Calculated properties

* Ca4LuB3O10 (Cm), V_O^{×} (site 5 of 6), 36 atoms/cell: HSE06 average outward breathing displacement of the defect's nearest neighbours -0.140 Å, largest atomic shift in the host crystal 0.148 Å
* Rh5PtAl6 (Cmmm), V_Al^{×} (next to 6 Al, 1 Pt and 7 Rh), 36 atoms/cell: r²SCAN average outward breathing displacement of the defect's nearest neighbours -0.012 Å, largest atomic shift in the host crystal 0.081 Å
* MgLaNO (Pca21), neutral O vacancy, 32-atom cell: r²SCAN average outward breathing displacement of the defect's nearest neighbours -0.017 Å, largest atomic shift in the host crystal 0.076 Å
* YAu2Al4Si (P4/nmm), neutral Al-on-Au antisite (8-fold site), 32-atom cell: r²SCAN average outward breathing displacement of the defect's nearest neighbours 0.044 Å, largest atomic shift in the host crystal 0.080 Å
* Pt4CuAl7 (R3m), V_Pt^{×} (site 3 of 4), 48 atoms/cell: r²SCAN average outward breathing displacement of the defect's nearest neighbours -0.052 Å, largest atomic shift in the host crystal 0.382 Å
* Ni4Cu3 (I4/mmm), V_Ni^{×} (site 2 of 2), 35 atoms/cell: r²SCAN average outward breathing displacement of the defect's nearest neighbours -0.026 Å, largest atomic shift in the host crystal 0.050 Å
* ordered LaNiGe0.5Si0.5 (P-6m2), V_Ni^{×} (next to 3 Ge), 24 atoms/cell: r²SCAN average outward breathing displacement of the defect's nearest neighbours 0.113 Å, largest atomic shift in the host crystal 0.113 Å
* La2PtAuZn4 (Amm2), neutral Au vacancy, 32-atom cell: r²SCAN average outward breathing displacement of the defect's nearest neighbours -0.053 Å, largest atomic shift in the host crystal 0.256 Å
* MgTiIrRh (F-43m), neutral Ti-on-Ir antisite, 32-atom cell: r²SCAN average outward breathing displacement of the defect's nearest neighbours 0.073 Å, largest atomic shift in the host crystal 0.079 Å
* Sr2AlO3H (I4mm), V_Sr^{×} (next to 4 H and 5 O), 35 atoms/cell: r²SCAN average outward breathing displacement of the defect's nearest neighbours 0.122 Å, largest atomic shift in the host crystal 0.187 Å
* Cu4Zn3 (I4/mmm), V_Cu^{×} (next to 8 Cu and 6 Zn), 35 atoms/cell: r²SCAN average outward breathing displacement of the defect's nearest neighbours -0.070 Å, largest atomic shift in the host crystal 0.212 Å
* TiTa2NbC4 (P4/mmm), V_C^{×} (next to 1 Nb, 4 Ta and 1 Ti), 32 atoms/cell: r²SCAN average outward breathing displacement of the defect's nearest neighbours 0.070 Å, largest atomic shift in the host crystal 0.075 Å
* PdAu14In (Amm2), V_Au^{×} (site 6 of 7), 32 atoms/cell: r²SCAN average outward breathing displacement of the defect's nearest neighbours -0.051 Å, largest atomic shift in the host crystal 0.082 Å
* TaNiP (Pnma), V_Ta^{×}, 24 atoms/cell: r²SCAN average outward breathing displacement of the defect's nearest neighbours -0.029 Å, largest atomic shift in the host crystal 0.127 Å
* IrGe2 (C2/m), V_Ge^{×} (site 3 of 3), 36 atoms/cell: r²SCAN average outward breathing displacement of the defect's nearest neighbours 0.079 Å, largest atomic shift in the host crystal 0.124 Å
* IrCo14Pt (P4/mmm), neutral Co vacancy (site 2 of 5), 32-atom cell: PBEsol average outward breathing displacement of the defect's nearest neighbours -0.025 Å, largest atomic shift in the host crystal 0.039 Å